Simulation summary

Q: What does HSE12 give for LaZrN2 (space group No. 123)?
A: The calculated band gap is 0.0 eV.

Task: estimate the PBE0 result for Sc3YSe3S3 (space group No. 146).
Answer: calculated band gap 3.1 eV

Q: What does WC give for Li2PbGeS3Se (space group Cmm2) (Cm order with 44% unlike pairs)?
A: The calculated band gap is 1.8 eV.

Task: estimate the PBEsol result for Pt4Ni3 (space group No. 146) (non-spin-polarized).
Answer: calculated band gap 0.0 eV